Computed values

When neutral V$_\text{O}$ (next to 1 Fe) in orthorhombic FeRuSr$_4$O$_8$ (Cmmm) (28-site supercell) is calculated with HSE06, the density of states within about 0.4 eV of the Fermi level is 0.015 states/eV per atom, the net spin moment of the cell is 14 μB and the largest spin moment on one atom is 4.101 μB.

We ran PBEsol on tetragonal CuRh$_5$Ti$_4$ (P4/mmm) and found that its density of states within about 0.4 eV of the Fermi level is 0.856 states/eV per atom.

When neutral Ta$_\text{Nb}$ in orthorhombic WNb$_2$TaS$_8$ (Imm2) (24-site supercell) is calculated with HSE06+D3(BJ) (remark: doubtful: the cells may differ in a second way, such as a distortion that only some of them made, so their differences needn't come from the stated change), the density of states within about 0.4 eV of the Fermi level is 0.370 states/eV per atom.

We ran PBEsol+SOC on B2 CuPd (Pm$\bar{3}$m) and found that its density of states within about 0.4 eV of the Fermi level is 1.075 states/eV per atom.

We ran PBEsol on a neutral C-on-Si antisite (4-fold site) in GeSi4C4Sn (Cm) (30-atom cell) (remark: doubtful: the cells may differ in a second way, such as a distortion that only some of them made, so their differences needn't come from the stated change) and found that its density of states within about 0.4 eV of the Fermi level is 0.106 states/eV per atom.

We ran LDA on orthorhombic Al$_3$Ti$_4$ (Cmmm) and found that its density of states within about 0.4 eV of the Fermi level is 0.696 states/eV per atom.

We ran PBEsol on Ga$_\text{Pt}$ in rhombohedral CuPdPt$_2$Sc$_4$ (R$\bar{3}$m) (on 1 of 8 sublattice sites) and found that its density of states within about 0.4 eV of the Fermi level is 0.658 states/eV per atom.

We ran BEEF-vdW on hexagonal Mn$_7$P$_4$ (P$\bar{6}$m2) and found that its density of states within about 0.4 eV of the Fermi level is 0.757 states/eV per atom, its spin polarisation near the Fermi level is -21.70 % and its largest spin moment on one atom is 3.590 μB.